Calculated properties

PET-OMat-S (machine-learned potential) gives CoFe4 in C2/m a highest Γ-point phonon frequency of the simulation cell of 268.0 cm⁻¹.